Calculated properties

| formula | case | functional | remark | quadrupole coupling C_Q of ¹⁷O [MHz] |
|---|---|---|---|---|
| InGaZnO₄ quenched into the amorphous state at 3 K ps⁻¹ | O atom (bonded to 2 In and 2 Zn; 3.13 Å from the defect) at an O vacancy holding one H (charge -1; as H on metal; the missing O was bonded to 2 In, 1 Ga and 1 Zn; nearest metals Zn at 1.7 Å, Ga at 1.7 Å, In at 2.0 Å, In at 2.3 Å and Zn at 3.2 Å) | LAK on r2SCAN geometries | such values missed their lab check; a learned potential made the glass; it may ionize in a larger cell; metals trap two of the electrons, and in HSE06 such forms are almost never as stable as charge +1 | -2.33 |